Computed values

Ni4PdMnFe2 (Pmmm)
functional: PET-OMat-S (machine-learned potential)
remark: not the ground state
incompressibility: 158 GPa

SnPt2S2Te3Se, sheet, +1.2% uniaxial strain along a shortest lattice vector
functional: vdW-DF-cx
remark: doubtful
electron affinity (EA): 4.24 eV

Mn2Ba2OSe2F2 (I4/mmm), ferromagnetically ordered
functional: PBEsol
calculated E_gap: 0.00 eV

TiO2-B, uniaxially strained by -3% along [010], zero transverse strain
functional: PBEsol
total energy per atom referenced to zero strain: 12.38 meV atom⁻¹
axial stress under uniaxial loading (tensile positive): -10.69 GPa

ordered Ge0.5Sn0.5I2, sheet, biaxially strained in plane by +1.5%
functional: PBE
remark: doubtful
hole conductivity effective mass (directional harmonic mean): 0.933 mₑ

VTaSi4 (P2), (100) in-plane biaxial strain of -1%
functional: LDA
largest Si–ligand distance in the first coordination shell: 3.199 Å
out-of-plane strain normal to (100): 0.441 %

ordered Mg0.2Cd0.4Zn0.4Te (R3m)
functional: PBE+D3(BJ)
hole conductivity effective mass (directional harmonic mean): 0.215 mₑ

CuLaSTe (P21/c), (010) in-plane biaxial strain of -1.5%
functional: HSEsol
calculated direct gap Eg,dir: 0.991 eV

Sn3SiGe4 (P3m1)
functional: PBE
lowest ω_opt(Γ) (< 0 if imaginary): 29.85 1/cm

ordered W0.5Mo0.5Se2 (P-6m2), +1.2% [1-100]/[11-20] shear strain
functional: SevenNet-l3i5+D3(BJ) (machine-learned potential)
total energy per atom referenced to zero strain: 0.352 meV atom⁻¹
shear component of the stress tensor: 0.478 GPa

ordered Sn0.25Si0.75C (Amm2)
functional: PBEsol
largest Sn–ligand distance in the first coordination shell: 2.108 Å

IrRuMo2O8 (Cmmm)
functional: SevenNet-0 (machine-learned potential)
remark: doubtful: it relaxed to a cell whose proportions differ from the given one's by over 8%
lowest ω_opt(Γ) (< 0 if imaginary): 110.6 1/cm

antiperovskite SnSr3O (Pm-3m)
functional: PBE
D_calc: 4.771 g/cm^3
mean nearest-neighbour distance: 2.800 Å
a: 5.172 Å
mean bond length between the Sr site and its 2 nearest neighbours: 2.586 Å
experiment: density 4.78 g/cm³ (perovskite type), a = 5.12 Å (perovskite type, X-ray diffraction)

δ-GaSe (P63mc), (0001) in-plane biaxial strain of +1.2%
functional: PBE+D3(BJ)
total energy per atom referenced to zero strain: 2.373 meV atom⁻¹
half-trace of the in-plane stress tensor (compression negative): 1.265 GPa

CrTiC2 (R-3m), +1.5% biaxial strain parallel to (0001), zero out-of-plane strain
functional: PBEsol
mean nearest-neighbour distance: 2.078 Å
shortest bond length from Ti to its first coordination sphere: 2.134 Å
largest Ti–ligand distance in the first coordination shell: 2.134 Å

Cr2CuAgO4 (C2/m), +6.75% [100]/[010] shear strain
functional: LDA
max. atomic spin moment ms: 2.716 μB
total energy per atom referenced to zero strain: 3.787 meV atom⁻¹
shear component of the stress tensor: 1.660 GPa

Ru2Nb (Fd-3m)
functional: PET-OMat-S (machine-learned potential)
V/N: 15.7 Å3/atom

Cu4Co (P-1)
functional: r2SCAN
magnetic moment: 0.00 μB/atom

1T-SnSe2, -1.5% biaxial strain parallel to (0001), zero out-of-plane strain
functional: LDA
lowest ω_opt(Γ) (< 0 if imaginary): 131.2 1/cm

GaF3 (R-3c)
functional: rSCAN
calculated direct gap Eg,dir: 5.940 eV
experiment: band gap 9.6 eV (rhombohedral)

Al6CuPt2Ti3 (Imm2)
functional: EAM (force field)
V/N: 15.8 Å3/atom

La2CdGe (Amm2), on the lattice of La2CdSi
functional: PBE
density of electronic states g(E) within roughly 0.2 eV on either side of the Fermi level: 1.080 states/eV per atom
⟨vF⟩: 2.061 10⁵ m/s

defect chalcopyrite CdAl2Te4 (I-4), -1.5% biaxial strain in the (001) plane
functional: RPBE+D3
calculated direct gap Eg,dir: 2.063 eV

ScBiAl2O6 (R3), +2% biaxial strain in the (0001) plane
functional: HSE06
calculated E_gap: 4.12 eV

Mn5MgS3Se3 (P3m1), +3% biaxial strain parallel to (10-10), zero out-of-plane strain
functional: MACE-MPA-0 (machine-learned potential)
total energy per atom referenced to zero strain: 13.35 meV atom⁻¹
half-trace of the in-plane stress tensor (compression negative): 2.795 GPa

Li6CSe (P-6m2)
functional: PBE
lowest ω_opt(Γ) (< 0 if imaginary): -66.41 1/cm

ordered Hf0.4Zr0.6O2 (I4/mmm), (001) in-plane biaxial strain of +2%
functional: PBEsol
hole conductivity effective mass (directional harmonic mean): 0.697 mₑ
total energy per atom referenced to zero strain: 15.76 meV atom⁻¹
half-trace of the in-plane stress tensor (compression negative): 11.82 GPa

HfTe2I2, sheet
functional: HSE06@PBE
calculated E_gap: 1.85 eV

BiPb2AlO6 (Fm-3m)
functional: PW91
calculated E_gap: 0.00 eV

ilmenite SnMgO3
functional: HSE06
calculated direct gap Eg,dir: 4.593 eV

GeBi4Te7 (P-3m1), +1% biaxial strain parallel to (0001), zero out-of-plane strain
functional: GFN1-xTB (tight binding)
total energy per atom referenced to zero strain: 2.062 meV atom⁻¹
half-trace of the in-plane stress tensor (compression negative): 1.102 GPa

HfWCN (P3m1), +0.5% uniaxial strain along [0001]
functional: PBEsol
density of electronic states g(E) within roughly 0.2 eV on either side of the Fermi level: 0.376 states/eV per atom
⟨vF⟩: 3.591 10⁵ m/s
total energy per atom referenced to zero strain: 0.575 meV atom⁻¹
axial stress under uniaxial loading (tensile positive): 3.700 GPa